Within GGA-PBEsol, Sn<sub>Si</sub><sup>0</sup> (site 7 of 7) in ordered Sn<sub>0.5</sub>Si<sub>3.5</sub>GeC<sub>3</sub> in Pm, no. 6 (32-site supercell) is found to have a density of states within about 0.4 eV of the Fermi level of 0.120 states/eV per atom. An atomically thin sheet of Bi<sub>3</sub>SbTe<sub>6</sub> was studied in GGA-PBE, where its lattice constant a equals 4.397 Å, its lattice constant b equals 7.629 Å and its height between the outermost atoms equals 7.555 Å. Sn<sub>Al</sub> (next to 6 Al and 6 Cu) in eta2-CuAl (6.67% Sn substitution) was studied in GGA-PBE, where its density of states within about 0.4 eV of the Fermi level equals 0.210 states/eV per atom. In3PSbAs in Pmm2 was studied in GGA-PBEsol, where its volume equals 29.2 Å³ per atom. Pt substituting for Ni in CoNiCuAl3 in C2 (1 in 4) was studied in GGA-PBEsol, where its lattice constant a equals 4.116 Å, its lattice constant b equals 12.40 Å, its lattice constant c equals 2.860 Å, its mean distance from the doped site to its 8 nearest neighbours equals 2.573 Å and its change in volume per atom equals 1.967 %. Within GGA-PBEsol, the (11-20) surface of Si<sub>3</sub>CGe<sub>2</sub> in P3m1, no. 156 (3.6 Å thick) is found to have an ionization potential of 4.94 eV. H<sub>i</sub><sup>0</sup> in GaCaGeH in P3m1, no. 156 (36-atom cell, μ<sub>i</sub> = μ<sub>i</sub>(pure element)) was studied in rev-vdW-DF2 (remark: doubtful: it includes the strain energy of another functional's geometry), where its formation energy equals 1.16 eV. The (001) surface of tetragonal PWO (6.0 Å thick) was studied in rev-vdW-DF2, where its electron affinity equals 3.95 eV. O<sub>i</sub><sup>0</sup> in W<sub>2</sub>GaCuO<sub>8</sub> in P2, no. 3 (24-atom cell, μ<sub>i</sub> = μ<sub>i</sub>(pure element)) was studied in GGA-PBE, where its formation energy equals 2.33 eV. Within GGA-PBEsol, a neutral As vacancy in NaZnAs in P4/nmm (24-atom cell, from the pure elements) (remark: doubtful) is found to have a formation energy of 2.18 eV. Within r2SCAN+rVV10, Zn substituting for Li in LiCl in Immm (under +1.5% of biaxial strain in the (110) plane, 1 in 27) is found to have a net spin moment of the cell of 1 μB and a largest spin moment on one atom of 0.402 μB. Within EAM (force field), NiCoFeAl in I4/mmm, no. 139 is found to have a bulk modulus of 137 GPa. Cl<sub>Te</sub> in 2H-molybdenum ditelluride in P6<sub>3</sub>/mmc, no. 194 (on 1 of 16 sublattice sites) was studied in PET-OMat-S (machine-learned potential) (remark: doubtful: it includes the strain energy of another functional's geometry), where its substitution energy equals 0.18 eV. The (010) surface of BaSnS2 in P21/c (18.0 Å film) was studied in PBE+D3, where its surface energy equals 0.38 J/m². NiPtSi in P3m1, no. 156 was studied in GGA-PBE, where its lattice constant a equals 3.895 Å and its lattice constant c equals 6.280 Å. Within GGA-PBEsol, the (11-20) surface of Cu<sub>4</sub>Ag<sub>3</sub>Pt in R3m, no. 160 (6.8 Å thick) is found to have a work function of 4.52 eV.